DFT results

With r2SCAN, we obtain for CaAg2SiF8 (space group P2/m) an electric field gradient V_zz at Si of -1.61 ×10²¹ V/m² and a quadrupole asymmetry parameter for silicon of 0.47.